## Ti3Cu2AgS8 (space group R-3m)
PET-MAD-S 1.6 (machine-learned potential) results
Hill-averaged shear modulus G_H: 29.87 GPa
isotropic Young's modulus in the Voigt–Reuss–Hill (VRH) scheme: 80.46 GPa
c11: 137.2 GPa
c12: 58.92 GPa
c13: 62.26 GPa
c33: 147.1 GPa

## Sr3LaFe4O12 (space group Im-3m), neutral oxygen-site vacancy (VO), 40-atom cell, chemical potentials of the pure elements
BEEF-vdW results
remark: doubtful: it includes the strain energy of another functional's geometry
defect formation enthalpy ΔH_f: 2.41 eV

## ordered Hf0.75Zr0.25Ru (space group Pmmm), neutral interstitial hydrogen (H_i), 32-site supercell
r2SCAN results
maximum displacement of a host atom from its unrelaxed position: 0.106 Å

## (10-10) MgLaAu4Zn2 surface (space group R-3m), 5.1 Å slab
r2SCAN results
E_surf: 0.92 J/m²

## (11-20) Ga3BN2P2 surface (space group P3m1), 6.7 Å slab
r²SCAN+SOC results
IP: 5.44 eV

## LiTaIrAl (space group F-43m)
HSE06 results
computed direct band gap: 2.055 eV
harmonic average of the effective mass of holes over crystal directions: 0.308 m₀

## LuGaB2O5N (space group P1), middle one of the dopant pairs
HSE06 results
cell parameter a: 4.767 Å
unit-cell edge length b: 4.744 Å
c lattice constant: 10.68 Å
d_min(N–N): 2.947 Å

## V2Ru3 (space group I4/mmm), vanadium-site manganese (Mn_V), 1 out of 10
r2SCAN results
cell parameter a: 2.980 Å
c lattice constant: 15.27 Å
⟨d⟩ from the doped site to its 8 NNs: 2.601 Å
relative change in mean atomic volume: -0.135 %

## CrPtNi3 (space group C2/m)
MACE-MPA-0 (machine-learned potential) results
volume per atom: 12.1 Å3/atom

## Au5Sn (space group R32), Re substituting for Au (next to 10 Au and 2 Sn), 1 in 20
r2SCAN results
N(E) within ~0.4 eV of E_F: 0.380 states/eV per atom

## ZnHfN2 (space group R-3m), (11-20) surface, 6.6 Å film
HSE06 results
E_surf: 1.17 J/m²

## BiInO3 (space group Pnma), (001) surface, 5.6 Å film
PBEsol results
IP: 5.45 eV

## Pt8Sb (space group I4/mmm)
r2SCAN results
cell parameter a: 8.427 Å
c lattice constant: 4.001 Å
calculated density: 19.66 g/cm^3
mean nearest-neighbour (NN) spacing: 2.808 Å
minimum interatomic distance: 2.806 Å

## VMo2NbS8 (space group Cm)
r²SCAN+D3(BJ) results
cell parameter a: 24.79 Å
unit-cell edge length b: 3.215 Å
c lattice constant: 5.583 Å

## (010) MoPt2-type WPt2 surface, 7.9 Å slab
r2SCAN results
mean nearest-neighbour (NN) spacing: 2.696 Å
film thickness t from the outermost nuclear positions: 5.899 Å
minimum interatomic distance: 2.679 Å

## (100) LaPdZnGa2 surface (space group I-4m2), 4.3 Å slab
HSE06 results
remark: doubtful: it includes the strain energy of another functional's geometry
E_surf: 1.18 J/m²

## ZrTiVN3 (space group P3m1)
OFR2 results
N(E) within ~0.4 eV of E_F: 0.561 states/eV per atom

## SrMg2InGe (space group I4mm), (100) surface, 6.8 Å film
PET-OMat-S (machine-learned potential) results
E_surf: 0.73 J/m²

## ZnMoO4 (space group P2/c), (110) surface, 10.8 Å film
HSE06 results
computed direct band gap: 4.152 eV
observed: bulk ZnMoO4 (wolframite, P2/c): band gap 3.22 eV

## TaTiNb22 (space group C2/m)
HSEsol results
N(E) within ~0.4 eV of E_F: 1.196 states/eV per atom

## (100) V5Sn surface (space group Cmmm), 6.5 Å slab
r²SCAN+D3(BJ) results
computed E_g: 0.00 eV

## (010) FeNi5 surface (space group Cmmm), 20.8 Å slab
HSEsol results
N(E) within ~0.2 eV of E_F: 0.284 states/eV per atom
electron spin polarization in an energy window around E_F: -15.78 %
highest spin moment of any atom: 3.453 μ_B

## MgSnZn2O4 (space group Cm), zinc-site gold (AuZn) (site 2 of 2), 1 out of 8
HSE06 results
computed largest spacing between adjacent energy levels near the Fermi level: 0.558 eV
computed energy gap between occupied and unoccupied states: 0.000 eV

## MgAl2O4 (space group Cmcm), W substituting for Al, 1 in 12
HSE06 results
cell parameter a: 2.804 Å
unit-cell edge length b: 9.240 Å
c lattice constant: 9.436 Å
⟨d⟩ from the doped site to its 6 NNs: 2.075 Å
relative change in mean atomic volume: 2.873 %

## Ga2Al3As2Sb3 (space group R3m)
HSE06 results
computed direct band gap: 0.468 eV

## Si7CGe6 (space group R3), neutral interstitial fluorine (F_i), 28-site supercell
PBEsol results
remark: doubtful
net spin magnetization integrated over the cell: 0.002 μ_B
highest spin moment of any atom: 0.000 μ_B

## Fe5Ag4Ni (space group Pmmm)
GAM results
N(E) within ~0.4 eV of E_F: 0.862 states/eV per atom
electron spin polarization in an energy window around E_F: -69.37 %
highest spin moment of any atom: 2.988 μ_B

## CaInF6, (001) film, ~13 Å thick
PBEsol results
workfunction: 9.62 eV

## Sc3GaAl2N6 (space group P3m1), P substituting for N (site 6 of 6), 1 in 18
BEEF-vdW results
remark: doubtful: it includes the strain energy of another functional's geometry
substitutional energy: 1.38 eV

## Ga2B4As3Sb3 (space group P3m1), boron-site aluminum (AlB) (site 3 of 4), 1 out of 12
PBEsol results
computed energy gap between occupied and unoccupied states: 0.046 eV

## RhPtCu4 (space group P4/mmm), (110) surface, 7.7 Å film
PBEsol results
computed E_g: 0.00 eV

## SrMgCu10 (space group Pmmm), neutral Cu vacancy (site 3 of 5), 24-atom cell
r²SCAN+SOC results
N(E) within ~0.4 eV of E_F: 0.325 states/eV per atom